LDA predicts that a neutral Pb vacancy defect (site 1 of 2) in MgPb3S4 [R-3m] (32-atom cell, chemical potentials of the pure elements) (remark: doubtful: it includes the strain energy of another functional's geometry) has an energy of formation of 2.50 eV. LDA predicts that Ir substituting for Cu in CuAlTe2 [I-42d] (1 in 8) (remark: doubtful: it includes the strain energy of another functional's geometry) has a substitutional energy of 2.50 eV. HSE06 gives the (100) surface plane of In2GaAsSb2 [I-4m2] (film 4.4 angstroms in thickness) a CBM depth below vacuum of 3.68 eV. PET-MAD-S 1.6 (machine-learned potential) predicts that HfMo2Ga2 [P4/mbm] has a G_VRH of 107.3 GPa, an isotropic Young's modulus in the Voigt–Reuss–Hill (VRH) scheme of 264.4 GPa, an elastic stiffness coefficient c11 of 305.5 GPa, an elastic stiffness coefficient c12 of 110.2 GPa, an elastic stiffness coefficient c13 of 88.43 GPa and an elastic stiffness coefficient c33 of 297.2 GPa. HSE06 predicts that the (100) surface plane of Sn4GeTe5 [I4] (film 14.7 angstroms in thickness) has a VBM depth below vacuum of 4.55 eV. DD-RSH-CAM gives Ag2VAsO6 [P-1] a calculated largest eigenvalue gap in the neighborhood of the Fermi level of 4.272 eV and a calculated occupied-unoccupied gap of 4.272 eV. r²SCAN predicts that Ti3Mo2Al2C3 [R3m] has a mean density of states in a window of roughly ±0.4 eV centred on EF of 0.434 states/eV per atom. TPSS gives neutral antisite As on the Sb sublattice in B4PAs2Sb [Pmm2] (32-atom cell, chemical potentials of the pure elements) (remark: doubtful: it includes the strain energy of another functional's geometry) an energy of formation of -1.18 eV. AM05 predicts that Zr6SnBi2 [P-62m] has a mean density of states in a window of roughly ±0.2 eV centred on EF of 0.454 states/eV per atom. PBEsol+DMFT gives substitutional Sn on the Mn site in MnCo2Ge [Fm-3m] (on 1 of 8 sublattice sites) a largest local d moment surviving at long times in the paramagnet of 3.398 μB and an instantaneous d-shell moment (maximum over sites) of 3.578 μB. HSE06 gives a neutral Au vacancy defect (next to 1 Au, 1 In and 6 Sn) in AuCuInSn3 [P3m1] (36-atom cell, chemical potentials of the pure elements) (remark: doubtful: it includes the strain energy of another functional's geometry) an energy of formation of 0.61 eV. MACE-MPA-0 (machine-learned potential) predicts that the (11-20) surface plane of Cd3Zn2Se2Te3 [R3m] (film 4.4 angstroms in thickness) has a surface formation energy of 0.17 J/m^2. r²SCAN predicts that substitutional Mg on the Al site in In3GaAl2N6 [C2] (on 1 of 8 sublattice sites) has a substitutional energy of 3.09 eV. HSE06 gives neutral antisite Zn on the Pt sublattice in NbRhPtZn [I-4m2] (32-atom cell, chemical potentials of the pure elements) (remark: doubtful: it includes the strain energy of another functional's geometry) an energy of formation of 1.93 eV. PBEsol gives FrLi3S2 [P-3m1] a strong-absorption onset (α = 10 μm⁻¹) of 3.384 eV, a reflectance (589 nm) of 11.43 %, an optical constant n at 589 nm of 2.022, a k (589 nm) of 0.000, an optical constant n at 193 nm of 1.441 and a k (193 nm) of 0.792. r²SCAN gives Zn2WMoN4 [P-6m2] a hole effective mass (harmonic mean over directions) of 0.733 m_e. HSE06 predicts that substitutional Ti on the Ta site in TaRhAl2 [P4/mmm] (on 1 of 8 sublattice sites) has a substitutional energy of -0.40 eV. WC gives a neutral Mg-on-Al antisite in MgLuAlO4 [R3m] (28-atom cell) a net spin magnetization integrated over the cell of 0.997 μB and a largest single-site spin moment (m_max) of 0.083 μB. HISS gives As substituting for Au in A15 V3Au [Pm-3n] (1 in 8) a mean density of states in a window of roughly ±0.4 eV centred on EF of 0.537 states/eV per atom. r2SCAN+rVV10 predicts that a neutral Se vacancy defect (site 7 of 8) in a sheet of Mo5Se8Te2 (30-atom host supercell) has a CBM depth below vacuum of 4.48 eV. vdW-DF2 gives Cu substituting for Zn in K2ZnBr4 [P21/m] (12.5% Cu) a net spin magnetization integrated over the cell of 1.017 μB and a largest single-site spin moment (m_max) of 0.420 μB. MACE-MPA-0 (machine-learned potential) predicts that Zr5Fe4Co [P4/mmm] has a formation enthalpy of -0.20 eV per atom. r²SCAN predicts that the (100) surface plane of CaIr2GaSi [P4/nmm] (film 6.2 angstroms in thickness) has a surface formation energy of 1.59 J/m^2. LDA predicts that Cd substituting for Al (next to 4 As) in Al4PAs3 [P-4m2] (1 in 16) (remark: doubtful: it includes the strain energy of another functional's geometry) has a substitutional energy of 1.58 eV. HSE06 gives the (110) surface plane of Hf5TiRh4 [P4/mmm] (film 9.2 angstroms in thickness) a mean density of states in a window of roughly ±0.2 eV centred on EF of 0.485 states/eV per atom. HSE06+D3(BJ) gives an ultrathin sheet of Sn5S8Se2 [C2/m] (thickness 1 layer) a calculated minimum direct band gap of 1.796 eV and a hole effective mass (harmonic mean over directions) of 0.402 m_e. WC predicts that ZrTiMo2Ge2 [Pmn2_1] (remark: doubtful: it includes the strain energy of another functional's geometry) has a ΔE_mix vs. Pnma ZrMoGe and Pnma TiMoGe of 11.88 meV per atom. HSE06 gives InGa7AsP7 [Pmm2] (small pair separation) a minimum As–As separation of 3.923 angstrom. rev-vdW-DF2 predicts that In4HfTiSe6 [Pm] has a ΔE_mix vs. P21/m In2TiSe3 and P21/m In2HfSe3 of 2.692 meV per atom. HSE06 gives a neutral Ga vacancy defect (next to 1 Ga and 3 P) in Ga3P2As [C2/m] (36-atom host supercell) (remark: doubtful: a missing or small moment may come from starting with too little spin, or none) a net spin magnetization integrated over the cell of 0.000 μB and a largest single-site spin moment (m_max) of 0.000 μB. rev-vdW-DF2 predicts that the (010) surface of Sr2Ag2Ge [C2/c] (11.9 Å film) has a mean density of states in a window of roughly ±0.2 eV centred on EF of 0.452 states/eV per atom. r²SCAN predicts that the (110) surface of IrRhZnSn [F-43m] (4.4 Å film) has a surface formation energy of 1.45 J/m^2.